Simulation summary

scalar-relativistic MP2 run on free pair of neutral bromine and technetium atoms, lowest electronic state found, relative to the separated-atom limit (remark: not checked against measurements) finished: energy relative to the separated atoms at R = 1 Å = 180.0 eV, energy relative to the separated atoms at R = 1.1 Å = 114.0 eV, energy relative to the separated atoms at R = 1.2 Å = 71.75 eV, energy relative to the separated atoms at R = 1.3 Å = 45.06 eV, energy relative to the separated atoms at R = 1.4 Å = 28.11 eV, energy relative to the separated atoms at R = 1.5 Å = 17.28 eV
scalar-relativistic r2SCAN run on free pair of neutral germanium and tin atoms, lowest electronic state found, relative to the separated-atom limit (remark: not checked against measurements) finished: energy relative to the separated atoms at R = 2.2 Å = -2.116 eV
scalar-relativistic Hartree-Fock run on free pair of neutral helium and barium atoms, lowest electronic state found, relative to the separated-atom limit (remark: not checked against measurements) finished: energy relative to the separated atoms at R = 0.8 Å = 72.19 eV, energy relative to the separated atoms at R = 0.9 Å = 48.60 eV, energy relative to the separated atoms at R = 1 Å = 33.86 eV, energy relative to the separated atoms at R = 1.1 Å = 24.25 eV, energy relative to the separated atoms at R = 1.2 Å = 17.65 eV, energy relative to the separated atoms at R = 1.3 Å = 12.91 eV
scalar-relativistic LDA run on an isolated pair of neutral Rb and I atoms, lowest electronic state found, relative to the separate atoms (remark: not checked against measurements) finished: energy relative to the separated atoms at R = 1.3 Å = 83.84 eV, energy relative to the separated atoms at R = 1.4 Å = 58.69 eV, energy relative to the separated atoms at R = 1.5 Å = 41.29 eV, energy relative to the separated atoms at R = 1.6 Å = 29.33 eV, energy relative to the separated atoms at R = 1.8 Å = 14.48 eV, energy relative to the separated atoms at R = 2 Å = 5.993 eV
scalar-relativistic CCSD(T) run on free pair of neutral scandium and iridium atoms, lowest electronic state found, relative to the separated-atom limit (remark: not checked against measurements; lacks spin-orbit coupling, which matters here) finished: energy relative to the separated atoms at R = 1 Å = 135.3 eV, energy relative to the separated atoms at R = 1.1 Å = 80.96 eV, energy relative to the separated atoms at R = 1.2 Å = 47.41 eV, energy relative to the separated atoms at R = 1.3 Å = 26.41 eV, energy relative to the separated atoms at R = 1.4 Å = 13.33 eV, energy relative to the separated atoms at R = 1.5 Å = 5.311 eV
scalar-relativistic Hartree-Fock run on free pair of neutral chromium and germanium atoms, lowest electronic state found, relative to the separated-atom limit (remark: not checked against measurements) finished: energy relative to the separated atoms at R = 0.6 Å = 683.0 eV, energy relative to the separated atoms at R = 0.7 Å = 409.1 eV, energy relative to the separated atoms at R = 0.8 Å = 259.4 eV, energy relative to the separated atoms at R = 0.9 Å = 167.5 eV, energy relative to the separated atoms at R = 1 Å = 108.1 eV, energy relative to the separated atoms at R = 1.1 Å = 69.46 eV
scalar-relativistic LDA run on free pair of neutral argon and barium atoms, lowest electronic state found, relative to the separated-atom limit (remark: not checked against measurements) finished: energy relative to the separated atoms at R = 0.25 Å = 10241.4 eV, energy relative to the separated atoms at R = 0.3 Å = 6681.8 eV, energy relative to the separated atoms at R = 0.35 Å = 4502.1 eV, energy relative to the separated atoms at R = 0.4 Å = 3164.1 eV, energy relative to the separated atoms at R = 0.45 Å = 2303.8 eV, energy relative to the separated atoms at R = 0.5 Å = 1723.1 eV
scalar-relativistic CCSD(T) run on free pair of neutral sulfur and argon atoms, lowest electronic state found, relative to the separated-atom limit (remark: not checked against measurements) finished: energy relative to the separated atoms at R = 0.3 Å = 2560.1 eV, energy relative to the separated atoms at R = 0.35 Å = 1821.1 eV, energy relative to the separated atoms at R = 0.4 Å = 1290.6 eV, energy relative to the separated atoms at R = 0.45 Å = 939.7 eV, energy relative to the separated atoms at R = 0.5 Å = 704.7 eV, energy relative to the separated atoms at R = 0.6 Å = 428.4 eV
scalar-relativistic r2SCAN run on an isolated pair of neutral B and Ir atoms, lowest electronic state found, relative to the separate atoms (remark: not checked against measurements; lacks spin-orbit coupling, which matters here) finished: energy relative to the separated atoms at R = 1.3 Å = 1.816 eV, energy relative to the separated atoms at R = 1.4 Å = -1.821 eV, energy relative to the separated atoms at R = 1.5 Å = -3.930 eV
scalar-relativistic MP2 run on free pair of neutral calcium and cesium atoms, lowest electronic state found, relative to the separated-atom limit (remark: not checked against measurements) finished: energy relative to the separated atoms at R = 2.8 Å = 1.946 eV, energy relative to the separated atoms at R = 3 Å = 1.359 eV, energy relative to the separated atoms at R = 3.25 Å = 0.824 eV, energy relative to the separated atoms at R = 3.5 Å = 0.465 eV, energy relative to the separated atoms at R = 3.75 Å = 0.240 eV, energy relative to the separated atoms at R = 4 Å = 0.113 eV
scalar-relativistic MP2 run on free pair of neutral beryllium and tin atoms, lowest electronic state found, relative to the separated-atom limit (remark: not checked against measurements) finished: energy relative to the separated atoms at R = 1.5 Å = 6.209 eV, energy relative to the separated atoms at R = 1.6 Å = 3.774 eV, energy relative to the separated atoms at R = 1.8 Å = 1.119 eV, energy relative to the separated atoms at R = 2 Å = -0.167 eV, energy relative to the separated atoms at R = 2.2 Å = -1.031 eV
scalar-relativistic ωB97M-V run on free pair of neutral aluminum and arsenic atoms, lowest electronic state found, relative to the separated-atom limit (remark: not checked against measurements) finished: energy relative to the separated atoms at R = 1.8 Å = 0.552 eV, energy relative to the separated atoms at R = 2 Å = -1.229 eV, energy relative to the separated atoms at R = 2.2 Å = -1.927 eV
scalar-relativistic LDA run on an isolated pair of neutral Mg and Ni atoms, lowest electronic state found, relative to the separate atoms (remark: not checked against measurements) finished: energy relative to the separated atoms at R = 1 Å = 48.83 eV, energy relative to the separated atoms at R = 1.1 Å = 29.16 eV, energy relative to the separated atoms at R = 1.2 Å = 17.55 eV, energy relative to the separated atoms at R = 1.3 Å = 10.55 eV, energy relative to the separated atoms at R = 1.4 Å = 6.182 eV, energy relative to the separated atoms at R = 1.5 Å = 3.377 eV
scalar-relativistic ωB97M-V run on an isolated pair of neutral Na and Os atoms, lowest electronic state found, relative to the separate atoms (remark: not checked against measurements; lacks spin-orbit coupling, which matters here) finished: energy relative to the separated atoms at R = 0.9 Å = 151.2 eV, energy relative to the separated atoms at R = 1 Å = 97.32 eV, energy relative to the separated atoms at R = 1.1 Å = 62.47 eV, energy relative to the separated atoms at R = 1.2 Å = 40.39 eV, energy relative to the separated atoms at R = 1.3 Å = 26.09 eV, energy relative to the separated atoms at R = 1.4 Å = 16.98 eV
scalar-relativistic CCSD(T) run on free pair of neutral vanadium and bismuth atoms, lowest electronic state found, relative to the separated-atom limit (remark: not checked against measurements; lacks spin-orbit coupling, which matters here) finished: energy relative to the separated atoms at R = 1.8 Å = 6.686 eV, energy relative to the separated atoms at R = 2 Å = 1.515 eV, energy relative to the separated atoms at R = 2.2 Å = -0.654 eV
scalar-relativistic CCSD(T) run on free pair of neutral lithium and osmium atoms, lowest electronic state found, relative to the separated-atom limit (remark: not checked against measurements; lacks spin-orbit coupling, which matters here) finished: energy relative to the separated atoms at R = 0.7 Å = 121.3 eV, energy relative to the separated atoms at R = 0.8 Å = 73.06 eV, energy relative to the separated atoms at R = 0.9 Å = 44.40 eV, energy relative to the separated atoms at R = 1 Å = 27.17 eV, energy relative to the separated atoms at R = 1.1 Å = 16.89 eV, energy relative to the separated atoms at R = 1.2 Å = 10.82 eV